First-principles data

TiTeS (Cm) by HSE06+D3(BJ) (remark: doubtful: the cell and its end members may not have kept one structure) → formation energy referenced to the R3m phases of TiTe2 and TiS2 -3.331 meV per atom